Simulation summary

## (101) Pd₅Ni surface in P4/mmm, tetragonal, 5.3 Å thin film
WC results
calculated band gap Eg: 0.00 eV

## GaAl₂N₃, (010)-oriented film, roughly 14 Å in thickness, a {110} face of the cubic parent, outermost aluminum substituted with indium
HSEsol results
calculated band gap Eg: 2.54 eV

## (010) In₃AlN₃P surface in Cm, monoclinic, 3.6 Å thin film
r2SCAN results
calculated band gap Eg: 0.00 eV

## monoclinic AlNbO4 in C2/m, (001) surface, 6.2 Å film
HSE06@PBE results
calculated band gap Eg: 5.72 eV

## Cd4S3Te in R3m, (11-20) surface, 10.6 Å film
r2SCAN results
calculated band gap Eg: 1.53 eV

## HfTi₂GeO₈ in Cmmm, orthorhombic
HSE06 results
calculated band gap Eg: 3.45 eV

## (001) V₆Mo₂Mn surface in C2/m, monoclinic, 6.3 Å thin film
LDA results
calculated band gap Eg: 0.00 eV

## CaAl2Si2-type BaMg₂As₂ in P-3m1, trigonal
HSE06 results
calculated band gap Eg: 1.68 eV

## (11-20) Ir₃Co surface in R-3m, rhombohedral, 6.7 Å thin film
PBEsol results
calculated band gap Eg: 0.00 eV

## LaTiSnO₆ in I-4, tetragonal
LDA+U results
calculated band gap Eg: 0.00 eV

## TiV₂, (110)-oriented film, thickness ≈ 9 Å, Hf substituted for the outermost Ti
MS-PBEl results
calculated band gap Eg: 0.00 eV

## (100) CuAuSn surface in I4/mmm, tetragonal, 8.2 Å thin film
r2SCAN+SOC results
calculated band gap Eg: 0.00 eV